Computed values

* fragmentation of surface-bound Mo(HCl)(NH2)Cl3 into surface-bound Mo(NH2)Cl3 and HCl on the (001) face of beta-Mo2N terminated by molybdenum and nitrogen: rev-vdW-DF2 Mo-Cl bond length in the transition state (breaking bond) 4.04 angstrom, abs(ν_imag) at the TS, rigid slab 19 cm^-1, net Bader charge of the adsorbate at the transition state -1.13 e, ΔE_ZPE‡ for the forward reaction -0.01 eV